At the HSE06 level, monoclinic strontium lutetium tantalum oxide Sr₂LuTa₃O₁₁ (#11) shows a net magnetic moment μ of 0.00 μB/atom. According to r2SCAN+U, tetragonal copper cobalt chloride Cu₂CoCl₄ (#121) has a net magnetic moment μ of 0.00 μB/atom.